{"compound": "Cs2U2O7", "space_group": "C2/m", "lab value": "formation enthalpy -3220 kJ/mol (298.15 K)", "method": "r2SCAN+U", "enthalpy of formation [eV per atom]": -2.98}
{"compound": "Nb33B6N14", "space_group": "P321", "system": "(01-11) surface", "method": "r²SCAN", "surface energy σ [J/m^2]": 2.84}
{"compound": "KBa2SrCrTiRu2O12", "space_group": "R3m", "method": "HSE", "theoretical electronic band gap [eV]": 1.47}
{"compound": "W5Si3-type Cr5Si3", "lab value": "density 5.9 g/cm³ (tetragonal, from X-rays)", "method": "r²SCAN", "ρ_calc [g/cm^3]": 5.86, "energy above the convex hull of competing phases [meV atom⁻¹]": 26, "cohesive energy [eV per atom]": 4.12, "density of states at the Fermi energy [per eV per atom]": 0.53}
{"compound": "CCoO6W", "space_group": "Pc", "method": "r2SCAN+U+rVV10", "theoretical electronic band gap [eV]": 3.36}
{"compound": "BNNp", "space_group": "Cmcm", "method": "r²SCAN", "volume per atom [A^3/atom]": 12.3}
{"compound": "Ba2SrSeO6", "space_group": "Fm-3m", "system": "(331) surface", "method": "r²SCAN", "surface energy σ [J/m^2]": 1.00}
{"compound": "CoIr", "space_group": "Pnma", "method": "r²SCAN", "spin-spiral energy gain over the lowest collinear state [meV per magnetic atom]": 0.0, "spin rotation per unit length along the spiral propagation direction [° per nm]": 0, "departure from collinearity between the closest mutually rotated neighbouring moments in the spiral [deg]": 0.00, "share of the cost of twisting the spins removed by exchange frustration [%]": 70}
{"compound": "B8O3S6", "space_group": "C2", "system": "spin-unpolarized", "method": "r2SCAN+rVV10", "volume per atom [A^3/atom]": 14.1}
{"compound": "Mo2SiO7", "space_group": "P2", "method": "r2SCAN+rVV10", "remark": "the magnetic order is undecided", "net magnetization [μB per atom]": 0.04}
{"compound": "Br2CdI4In4", "space_group": "P4/mnc", "method": "HSEsol", "theoretical E_g (direct) [eV]": 1.77, "ρ_calc [g/cm^3]": 5.62, "energy above the convex hull of competing phases [meV atom⁻¹]": 8}
{"compound": "GeSe2", "space_group": "P21/c", "method": "r2SCAN+rVV10", "volume per atom [A^3/atom]": 27.6}
{"compound": "Ba2OTe", "space_group": "P4/nmm", "method": "r2SCAN+rVV10", "ρ_calc [g/cm^3]": 5.48, "energy above the convex hull of competing phases [meV atom⁻¹]": -47, "cohesive energy [eV per atom]": 4.97}
{"compound": "BCo2Ni", "space_group": "Pnma", "method": "r²SCAN", "ρ_calc [g/cm^3]": 8.40, "energy above the convex hull of competing phases [meV atom⁻¹]": 41, "cohesive energy [eV per atom]": 5.21, "density of states at the Fermi energy [per eV per atom]": 0.81}
{"compound": "CsCuHfS3", "space_group": "Cmcm", "system": "(110) surface", "method": "r²SCAN", "surface energy σ [J/m^2]": 0.50}
{"compound": "BaInAlSi", "space_group": "Pmn21", "method": "r²SCAN", "net magnetization [μB per atom]": 0.00}